{"formula": "gaseous ScCl3(PH3)⁺", "case": "doublet, cation of: trichloro(phosphine)scandium", "xc": "ωB97X-D3(BJ)", "Sc-Cl distance (center to ligand) [Å]": 2.275, "Sc-P distance [Å]": 2.820, "Cl-Sc-Cl angle [degrees]": 108, "smallest Cl-Sc-P angle [degrees]": 69, "largest Cl-Sc-P angle [degrees]": 70}
{"formula": "amorphous InGaZnO4 quenched at 3 K/ps", "case": "Ga atom (bonded to 4 O; 2.80 Å from the defect) at interstitial H (charge -1; as H on metal; nearest metals In at 1.9 Å, In at 2.0 Å, Ga at 2.7 Å, Ga at 2.8 Å and Zn at 3.0 Å)", "xc": "HSE06 on r2SCAN geometries", "remark": "such values missed their lab check; a learned potential made the glass; usually not the lowest form at this charge", "quadrupole coupling C_Q of ⁷¹Ga [MHz]": 24.0}
{"formula": "aqueous conversion of [Cu(C3H6NO2)(H2O)4]⁺ (octahedral, doublet, ligand bound by 1 amine N and 1 carboxyl O) to [Cu(C3H6NO2)(H2O)3]⁺ (square pyramidal, doublet, ligand bound by 1 amine N and 1 carboxyl O)", "case": "balanced by liquid water; ligand, in any protonation state: L-alaninate", "xc": "LC-ωPBE-D3(BJ)/SMD//B3LYP-D4 with no outer waters", "remark": "not checked against measurements", "standard Gibbs energy change at 25 °C [kJ/mol]": -4.5}
{"formula": "ordered Hf0.5Zr0.5O2", "sg": "Pc, No. 7", "case": "Ga_Hf–V_O complex, ordered alloy, ground-state structure in each charge state", "xc": "DD-r2SCAN", "remark": "not checked against measurements", "relaxation volume (charge -1, Fermi level at the valence band top) [Å³]": 0.8, "relaxation volume (charge -1, Fermi level at the conduction band bottom) [Å³]": -1.4, "slope of the formation energy with tensile biaxial strain in the (001) plane (charge -1, Fermi level at the valence band top) [meV/%]": 37, "slope of the formation energy with tensile strain under uniaxial stress along [100] (charge -1, Fermi level at the valence band top) [meV/%]": 13}
{"formula": "amorphous carbon-doped silicon oxide (SiCOH) with a methyl/Si molar ratio of two thirds (represented by Si27C18O45H54)", "case": "one triplet O2 molecule, lowest-energy interstitial site of one cell, centre 2.82 Å from the nearest pristine host atom, shortest contact with the host O···H 2.61 Å", "xc": "rev-vdW-DF2 on r2SCAN+rVV10 geometries", "remark": "not checked against measurements; the glass is a bond-switching model; the search can miss sites where the gas takes an electron or reacts", "solution energy (from the free gas, negative if bound) [eV]": -0.24}
{"formula": "reaction Mo(N(CH3)2)* → Mo(CH3NCH2)* + H* on Mo(321)", "xc": "r2SCAN+rVV10//rev-vdW-DF2", "remark": "the same calculation in rev-vdW-DF2 missed its lab check", "activation barrier from the adsorbed reactant [eV]": 0.48}
{"formula": "α-cristobalite SiO2(101) (4.9 single silanols per nm²) with adsorbed HCl", "case": "not dissociated, surface concentration 0.61E14 cm-2", "xc": "r2SCAN+rVV10", "deformation energy of the surface [eV]": 0.20, "deformation energy of the adsorbate [eV]": 0.06, "interaction energy of the deformed adsorbate and surface [eV]": -0.69, "nonlocal dispersion term of the adsorption energy [eV]": -0.08, "zero-point energy change on adsorption [eV]": 0.06, "highest harmonic wavenumber of the adsorbate [cm-1]": 2118}
{"formula": "C2H2 adsorbate on non-crystalline Al2O3 with an areal density of 7.2 OH groups per nm²", "case": "not dissociated, surface concentration 0.90E14 cm-2", "xc": "r2SCAN+rVV10", "remark": "one small patch, and a learned potential made the glass; the surface is metastable, as it has a lower form; at best metastable, as a reacted form is lower in r2SCAN+rVV10", "vacuum level shift on adsorption [eV]": -0.13}